Simulation summary

[r2SCAN+rVV10] Tl2SrO4 (Fd-3m): theoretical density = 8.08 g/cm³, energy relative to competing phases = 76 meV atom⁻¹, atomization energy per atom = 4.06 eV atom⁻¹
[DFT (PBE)] Ca4Be5B2N8 (Cm), without spin polarization: theoretical density = 2.73 g/cm³, atomization energy per atom = 5.31 eV atom⁻¹
[r2SCAN+rVV10] MgMn2Bi2 (P42/nnm): theoretical density = 6.51 g/cm³, energy relative to competing phases = 224 meV atom⁻¹, atomization energy per atom = 2.67 eV atom⁻¹, DOS(EF) = 0.07 per eV per atom
[r2SCAN meta-GGA] Cu2FeCrS4 (P1): theoretical density = 4.33 g/cm³, energy relative to competing phases = 43 meV atom⁻¹, atomization energy per atom = 4.09 eV atom⁻¹
[DFT (PBE)] K2PbBe2F8 (R-3m): theoretical density = 4.10 g/cm³, energy relative to competing phases = 3 meV atom⁻¹, atomization energy per atom = 4.61 eV atom⁻¹; vs measured: density 4.29 g/cm³ (palmierite type, X-ray diffraction)
[r2SCAN meta-GGA] SrGeIrO6 (P312): theoretical density = 6.16 g/cm³, energy relative to competing phases = 4 meV atom⁻¹, atomization energy per atom = 5.03 eV atom⁻¹
[r2SCAN+rVV10] Li3GdF6 (P21/m): theoretical density = 4.57 g/cm³, energy relative to competing phases = 77 meV atom⁻¹, atomization energy per atom = 5.08 eV atom⁻¹
[r2SCAN+rVV10] SrCaS2 (P63mc): theoretical density = 3.18 g/cm³, energy relative to competing phases = 40 meV atom⁻¹, atomization energy per atom = 5.02 eV atom⁻¹
[r2SCAN+U] BiFeTeO6 (P-31c): theoretical density = 6.90 g/cm³, energy relative to competing phases = -11 meV atom⁻¹
[r2SCAN meta-GGA] Gd2CuO4 (I4/mmm): theoretical density = 8.22 g/cm³, energy relative to competing phases = -1 meV atom⁻¹, atomization energy per atom = 6.20 eV atom⁻¹
[r2SCAN+D4] (C3H3N3)2(I2) (P-1): theoretical density = 2.30 g/cm³
[DFT (PBE)] K3Au2 (Pnma): theoretical density = 4.28 g/cm³, energy relative to competing phases = 7 meV atom⁻¹, atomization energy per atom = 1.98 eV atom⁻¹, DOS(EF) = 0.56 per eV per atom